First-principles data

1. 4H-SiC (space group P63mc), Ge on C's site, 4H polytype, hexagonal (h) C site, charge +1, 1 unpaired electron, no free-carrier scattering, 1e20 defects/cm³: HSE06 (partly with r²SCAN force constants) + T-matrix and Boltzmann transport (remark: the same calculation in r2SCAN missed its lab check on dopants that give free carriers; the defect's scattering is probably a little low; leaves out scattering by the defect's spin or reorientation; rough, as its electronic state depends on the k-points; the force constants are rough) mean phonon-defect scattering rate from the force-constant change alone (2 THz) 1.1 ns⁻¹, mean phonon-defect scattering rate from the force-constant change alone (3 THz) 6.9 ns⁻¹, mean phonon-defect scattering rate from the force-constant change alone (4 THz) 29 ns⁻¹, mean phonon-defect scattering rate from the force-constant change alone (6 THz) 150 ns⁻¹, mean phonon-defect scattering rate from the force-constant change alone (8 THz) 220 ns⁻¹, mean phonon-defect scattering rate from the force-constant change alone (12 THz) 100 ns⁻¹
2. diamond (C), boron at an interstitial site, charge state -1, free-carrier scattering neglected, defect concentration 1 × 10²⁰ cm⁻³: HSE06 (partly with r²SCAN force constants) + T-matrix and Boltzmann transport (remark: the same calculation in r2SCAN missed its lab check on dopants that give free carriers; from a small supercell, whose images affect the defect strongly) mean phonon-defect scattering rate from the force-constant change alone (4 THz) 0.29 ns⁻¹, mean phonon-defect scattering rate from the force-constant change alone (6 THz) 1.7 ns⁻¹, mean phonon-defect scattering rate from the force-constant change alone (8 THz) 7.6 ns⁻¹, mean phonon-defect scattering rate from the force-constant change alone (12 THz) 160 ns⁻¹, mean phonon-defect scattering rate from the force-constant change alone (16 THz) 130 ns⁻¹, mean phonon-defect scattering rate from the force-constant change alone (24 THz) 130 ns⁻¹
3. rhombohedral ZnInGaO4 (space group R3m, #160), beryllium dopant on a gallium site, ordered approximant, net defect charge -1 e, 1×10²⁶ defects/m³, e-ph scattering omitted: HSE06 (partly with r²SCAN force constants) + T-matrix and Boltzmann transport (remark: the same calculation in r2SCAN missed its lab check on dopants that give free carriers; the defect's scattering is probably a little low; the real, disordered material conducts heat much less well) mean phonon-defect scattering rate from the force-constant change alone (0.5 THz) 0.020 ns⁻¹, mean phonon-defect scattering rate from the force-constant change alone (1 THz) 0.26 ns⁻¹, mean phonon-defect scattering rate from the force-constant change alone (1.5 THz) 1.3 ns⁻¹, mean phonon-defect scattering rate from the force-constant change alone (2 THz) 5.6 ns⁻¹, mean phonon-defect scattering rate from the force-constant change alone (3 THz) 50 ns⁻¹, mean phonon-defect scattering rate from the force-constant change alone (4 THz) 72 ns⁻¹
4. α-Al2O3 (space group R-3c, #167), fluorine dopant on an oxygen site, charge state +1, free-carrier scattering neglected, defect concentration 1 × 10²⁰ cm⁻³: r²SCAN + T-matrix and Boltzmann transport (remark: this method missed its lab check on dopants that give free carriers; the defect's scattering is probably a little low) mean phonon-defect scattering rate from the force-constant change alone (2 THz) 0.15 ns⁻¹, mean phonon-defect scattering rate from the force-constant change alone (3 THz) 0.81 ns⁻¹, mean phonon-defect scattering rate from the force-constant change alone (4 THz) 2.8 ns⁻¹, mean phonon-defect scattering rate from the force-constant change alone (6 THz) 19 ns⁻¹, mean phonon-defect scattering rate from the force-constant change alone (8 THz) 41 ns⁻¹, mean phonon-defect scattering rate from the force-constant change alone (12 THz) 78 ns⁻¹